Simulation summary

| Compound | Space group | Theory | Result |
|---|---|---|---|
| C2N8NaZr4 | #187 | r2SCAN | density ρ 4.55 g/cc; energy above the convex hull of competing phases 207 meV/atom; E_coh per atom 6.22 eV atom⁻¹; total DOS at the Fermi energy 0.12 per eV per atom |
| AuGaO2 | #194 | r2SCAN | density ρ 10.31 g/cc; energy above the convex hull of competing phases 3 meV/atom; E_coh per atom 4.32 eV atom⁻¹ |